Simulation summary

At the transition-state theory with Eckart tunneling on ωB97M-V//ωB97X-D3(BJ) level, the gas-phase protolysis Ti(N(CH3)2)4 + (CH3)3CNH2 → Ti((CH3)3CNH)(N(CH3)2)3 + HN(CH3)2 (remark: this method missed its lab check on rates) shows a base-10 logarithm of the high-pressure-limit probability of reaction per collision at 100 °C of -13.8, a base-10 logarithm of the high-pressure-limit probability of reaction per collision at 200 °C of -12.5, a base-10 logarithm of the high-pressure-limit probability of reaction per collision at 300 °C of -11.5 and a base-10 logarithm of the high-pressure-limit probability of reaction per collision at 400 °C of -10.8.
According to transition-state theory with Eckart tunneling on ωB97M-V//ωB97X-D3(BJ), the gas-phase reaction Rh(EtCp)(CO)2 + NH2 ⟶ Rh(cyclo[C(CHCH3)CHCHCHCH])(CO)2 + NH3, an abstraction (remark: not checked against measurements) has a base-10 logarithm of the high-pressure-limit probability of reaction per collision at 100 °C of -6.6, a base-10 logarithm of the high-pressure-limit probability of reaction per collision at 200 °C of -6.1, a base-10 logarithm of the high-pressure-limit probability of reaction per collision at 300 °C of -5.7 and a base-10 logarithm of the high-pressure-limit probability of reaction per collision at 400 °C of -5.4.
According to transition-state theory with Eckart tunneling on ωB97M-V//ωB97X-D3(BJ) (ωB97X-V for some structures), the metathesis reaction WF6 + Ga(CH3)3 → W(CH3)F5 + Ga(CH3)2F in the gas phase (remark: not checked against measurements) has a base-10 logarithm of the high-pressure-limit probability of reaction per collision at 100 °C of -13.3, a base-10 logarithm of the high-pressure-limit probability of reaction per collision at 200 °C of -11.6, a base-10 logarithm of the high-pressure-limit probability of reaction per collision at 300 °C of -10.5 and a base-10 logarithm of the high-pressure-limit probability of reaction per collision at 400 °C of -9.7.
At the transition-state theory with Eckart tunneling on ωB97M-V//ωB97X-D3(BJ) level, the GeCl + SiCl4 abstraction channel of the gas-phase GeCl2 + SiCl3 reaction (remark: overstated, as the saddle lies below the reactants) shows a base-10 logarithm of the high-pressure-limit probability of reaction per collision at 100 °C of -1.9, a base-10 logarithm of the high-pressure-limit probability of reaction per collision at 200 °C of -2.7, a base-10 logarithm of the high-pressure-limit probability of reaction per collision at 300 °C of -3.2 and a base-10 logarithm of the high-pressure-limit probability of reaction per collision at 400 °C of -3.6.
At the transition-state theory with Eckart tunneling on ωB97M-V//ωB97X-D3(BJ) level, the gas-phase protolysis AlH(CH3)2 + (CH3)2NNH2 → Al(CH3N(CH3)NH)(CH3)2 + H2 (remark: this method missed its lab check on rates) shows a base-10 logarithm of the high-pressure-limit probability of reaction per collision at 100 °C of -6.4, a base-10 logarithm of the high-pressure-limit probability of reaction per collision at 200 °C of -6.3, a base-10 logarithm of the high-pressure-limit probability of reaction per collision at 300 °C of -6.3 and a base-10 logarithm of the high-pressure-limit probability of reaction per collision at 400 °C of -6.2.
At the transition-state theory with Eckart tunneling on ωB97M-V//ωB97X-D3(BJ) level, the bimolecular gas-phase abstraction step O + Si(CH3)4 → Si(CH2)(CH3)3 + OH shows a base-10 logarithm of the high-pressure-limit probability of reaction per collision at 100 °C of -3.9, a base-10 logarithm of the high-pressure-limit probability of reaction per collision at 200 °C of -3.6, a base-10 logarithm of the high-pressure-limit probability of reaction per collision at 300 °C of -3.3 and a base-10 logarithm of the high-pressure-limit probability of reaction per collision at 400 °C of -3.1.
At the transition-state theory with Eckart tunneling on ωB97M-V//ωB97X-D3(BJ) level, the metathesis reaction VCl4 + Al(C2H5)3 → V(C2H5)Cl3 + Al(C2H5)2Cl in the gas phase (remark: not checked against measurements; part of the path wasn't followed, so the barrier may be higher; overstated, as the saddle lies below the reactants) shows a base-10 logarithm of the high-pressure-limit probability of reaction per collision at 100 °C of -3.3, a base-10 logarithm of the high-pressure-limit probability of reaction per collision at 200 °C of -3.8, a base-10 logarithm of the high-pressure-limit probability of reaction per collision at 300 °C of -4.2 and a base-10 logarithm of the high-pressure-limit probability of reaction per collision at 400 °C of -4.4.
At the transition-state theory with Eckart tunneling on ωB97M-V//ωB97X-D3(BJ) level, the gas-phase insertion reaction of SiF2 with CoCl2 giving Co(SiClF2)Cl (remark: this method missed its lab check on rates; in ωB97M-V at 300 °C it's limited by collisions, so only an upper bound; overstated, as the saddle lies below the reactants; may be far slower at low pressure) shows a base-10 logarithm of the high-pressure-limit probability of reaction per collision at 100 °C of 0.0, a base-10 logarithm of the high-pressure-limit probability of reaction per collision at 200 °C of 0.0, a base-10 logarithm of the high-pressure-limit probability of reaction per collision at 300 °C of 0.0 and a base-10 logarithm of the high-pressure-limit probability of reaction per collision at 400 °C of -0.1.
According to transition-state theory with Eckart tunneling on ωB97M-V//ωB97X-D3(BJ), the gas-phase protolysis of the Rh–Cp bond in Rh(CH2CHCHCH2)Cp by HCl, giving Rh(CH2CHCHCH2)Cl + CpH (remark: this method missed its lab check on rates; part of the path wasn't followed, so the barrier may be higher) has a base-10 logarithm of the high-pressure-limit probability of reaction per collision at 100 °C of -18.6, a base-10 logarithm of the high-pressure-limit probability of reaction per collision at 200 °C of -15.5, a base-10 logarithm of the high-pressure-limit probability of reaction per collision at 300 °C of -13.5 and a base-10 logarithm of the high-pressure-limit probability of reaction per collision at 400 °C of -12.0.
At the transition-state theory with Eckart tunneling on ωB97M-V//ωB97X-D3(BJ) level, the gas-phase silylation Pt(acac)2 + SiHCl3 = Pt(SiCl3)(acac) + Hacac (Hacac: acetylacetone (enol), acac: acetylacetonate) (remark: not checked against measurements) shows a base-10 logarithm of the high-pressure-limit probability of reaction per collision at 100 °C of -20.0, a base-10 logarithm of the high-pressure-limit probability of reaction per collision at 200 °C of -16.9, a base-10 logarithm of the high-pressure-limit probability of reaction per collision at 300 °C of -14.9 and a base-10 logarithm of the high-pressure-limit probability of reaction per collision at 400 °C of -13.5.
At the transition-state theory with Eckart tunneling on ωB97M-V//ωB97X-D3(BJ) level, the protolytic elimination of CH3CHCH2 from Mo(CH2CHCH2)4 + HCl to form Mo(CH2CHCH2)3Cl in the gas phase (remark: this method missed its lab check on rates) shows a base-10 logarithm of the high-pressure-limit probability of reaction per collision at 100 °C of -15.6, a base-10 logarithm of the high-pressure-limit probability of reaction per collision at 200 °C of -13.1, a base-10 logarithm of the high-pressure-limit probability of reaction per collision at 300 °C of -11.4 and a base-10 logarithm of the high-pressure-limit probability of reaction per collision at 400 °C of -10.2.
According to transition-state theory with Eckart tunneling on ωB97M-V//ωB97X-D3(BJ), the silylation channel of the gas-phase InCl3 + Si2Cl6 reaction leading to In(SiCl3)Cl2 + SiCl4 (remark: not checked against measurements) has a base-10 logarithm of the high-pressure-limit probability of reaction per collision at 100 °C of -24.8, a base-10 logarithm of the high-pressure-limit probability of reaction per collision at 200 °C of -20.9, a base-10 logarithm of the high-pressure-limit probability of reaction per collision at 300 °C of -18.3 and a base-10 logarithm of the high-pressure-limit probability of reaction per collision at 400 °C of -16.4.